DFT results

r²SCAN with semicore states gives a Ga atom (bonded to 4 O at 1.83 Å) in InGaZnO4 in a low-density amorphous state at 5.53 g/cm³ (no defects, quench #8) (remark: such values missed their lab check; a learned potential made the glass) a C_Q (e²qQ/h) of ⁷¹Ga of -13.4 MHz.